Compound, Symmetry, Theory, Result
IrMo2Ni, P4/mmm, PET-OMAD-S (machine-learned potential), shear modulus (Hill average) 133.5 GPa; Young's modulus (Hill average) 344.0 GPa; elastic constant C11 372.4 GPa; elastic constant C12 235.9 GPa; elastic constant C13 193.5 GPa; elastic constant C33 452.0 GPa
Sr2AuGa3, P-6m2, SevenNet-0 (machine-learned potential), shear modulus (Hill average) 9.16 GPa; Young's modulus (Hill average) 25.01 GPa; elastic constant C11 56.56 GPa; elastic constant C12 37.88 GPa; elastic constant C13 23.45 GPa; elastic constant C33 28.06 GPa
LaYOs2Ge2Si4, Amm2, SevenNet-l3i5 (machine-learned potential), shear modulus (Hill average) 19.73 GPa; Young's modulus (Hill average) 55.89 GPa; Poisson's ratio (Hill average) 0.416; longitudinal speed of sound in a polycrystal 4.223 km/s; transverse speed of sound in a polycrystal 1.602 km/s; elastic Debye temperature 203.8 K
ordered InP0.875As0.125, P3m1, PET-OMat-S (machine-learned potential), shear modulus (Hill average) 30.35 GPa; Young's modulus (Hill average) 77.09 GPa; elastic constant C11 98.85 GPa; elastic constant C12 39.98 GPa; elastic constant C13 27.37 GPa; elastic constant C33 116.2 GPa